In the lab, SnS2 (P-3m1) shows an electron affinity of 4.16 eV (single crystal, 300 K, slight surface contamination, possible band bending, XPS and IPES). A sheet of 4H-SnS2 (P63mc) (2 layers) was studied in HSE06@PBE, where its CBM depth below vacuum equals 5.05 eV.
A substitutional Br impurity at the S site in lithium sulfide (Immm, No. 71) (+3.6% biaxial strain in the (110) plane, 1/8 doping) was studied in GGA-PBE, where its substitution energy E_sub equals 1.88 eV.
Within GGA-PBE, Ge substituting for Al (4-fold site) in RuCoAl4 (R-3m) (6.25% Ge) is found to have a density of electronic states g(E) within roughly 0.4 eV on either side of the Fermi level of 0.532 states/eV per atom.
PbSnSeTe (R3m, No. 160) was studied in r²SCAN (remark: doubtful: it includes the strain energy of another functional's geometry), where its enthalpy of formation equals -0.45 eV per atom.